| Crystal | System | Functional | Remark | Result |
|---|---|---|---|---|
| amorphous Ga-Zn oxide (Ga:Zn = 1:5) | Zn atom (bonded to 4 O at 1.91 to 2.09 Å), defect-free, quenched sample 5 | DFT-r2SCAN | such values missed their lab check; a learned potential made the glass | zinc-67 quadrupolar coupling C_Q -24.4 MHz; asymmetry parameter of the nuclear quadrupole interaction 0.17 |
| non-crystalline In-Zn oxide of metal composition In:Zn = 1:3 | Zn atom (bonded to 5 O; 3.17 Å from the defect) at an O vacancy holding one H (charge +1; as H on metal; the missing O was bonded to 1 In and 3 Zn; nearest metals Zn at 1.7 Å, Zn at 2.2 Å, In at 2.2 Å, Zn at 2.5 Å and Zn at 3.2 Å) | DFT-r2SCAN | such values missed their lab check; a learned potential made the glass | zinc-67 quadrupolar coupling C_Q 16.8 MHz; asymmetry parameter of the nuclear quadrupole interaction 0.33 |
| non-crystalline In-Zn oxide of metal composition In:Zn = 1:5 | Zn atom (bonded to 4 O at 1.93 to 2.11 Å), quenched structure 5, no defects | HSE06 on r²SCAN geometries | such values missed their lab check; a learned potential made the glass | zinc-67 quadrupolar coupling C_Q 22.0 MHz |
| amorphous In-Ga-Zn oxide (In:Ga:Zn = 1:3:6) | Zn atom (with a share of the trapped electrons; neighbours O at 1.89, 2.04 and 2.14 Å; nearest metal Zn at 2.39 Å; 3.36 Å from the defect) at interstitial H (charge -1; as a hydroxyl; nearest metals Zn at 2.2 Å, Zn at 2.4 Å, Ga at 2.4 Å, Zn at 2.7 Å and Zn at 2.8 Å) | HSE06 on r²SCAN geometries | such values missed their lab check; a learned potential made the glass; metals trap two of the electrons, and in HSE06 such forms are almost never as stable as charge +1; includes a lasting rearrangement of the glass; the sign means little, as η is near 1 | zinc-67 quadrupolar coupling C_Q -24.2 MHz; asymmetry parameter of the nuclear quadrupole interaction 0.93 |
| non-crystalline Ga-Zn oxide of metal composition Ga:Zn = 1:1 | Zn atom (with a share of the trapped electrons; neighbours O at 1.94, 1.94 and 2.03 Å; nearest metal Ga at 2.36 Å; 5.75 Å from the defect) at interstitial H (charge -1; as a hydroxyl; nearest metals Ga at 2.4 Å, Zn at 2.5 Å, Zn at 2.5 Å, Ga at 2.8 Å and Ga at 3.0 Å) | HSE06 on r²SCAN geometries | such values missed their lab check; a learned potential made the glass; metals trap two of the electrons | zinc-67 quadrupolar coupling C_Q 16.0 MHz; asymmetry parameter of the nuclear quadrupole interaction 0.59 |
| non-crystalline Ga-Zn oxide of metal composition Ga:Zn = 2:1 | Zn atom (bonded to 4 O; to 5 O without the defect; 3.93 Å from the defect) at an O vacancy (charge 0; the missing O was bonded to 3 Ga; nearest metals Ga at 1.3 Å, Ga at 1.8 Å, Ga at 2.9 Å, Zn at 3.4 Å and Ga at 3.5 Å) | HSE06 on r²SCAN geometries | such values missed their lab check; a learned potential made the glass; includes a lasting rearrangement of the glass | zinc-67 quadrupolar coupling C_Q 32.3 MHz |
| non-crystalline In-Zn oxide of metal composition In:Zn = 1:2 | Zn atom (bonded to 4 O at 1.96 to 2.04 Å) (the higher in coupling of 2 such), quenched structure 4, no defects | HSE06 on r²SCAN geometries | such values missed their lab check; a learned potential made the glass | zinc-67 quadrupolar coupling C_Q 18.0 MHz |
| amorphous In-Zn oxide (In:Zn = 2:1) | Zn atom (bonded to 4 O; 4.00 Å from the defect) at an O vacancy holding one H (charge +1; as H on metal; the missing O was bonded to 4 In; nearest metals In at 2.1 Å, In at 2.2 Å, In at 2.4 Å, In at 2.8 Å and Zn at 3.7 Å) | HSE06 on r²SCAN geometries | such values missed their lab check; a learned potential made the glass; the structure isn't a minimum in HSE06 | zinc-67 quadrupolar coupling C_Q 21.8 MHz |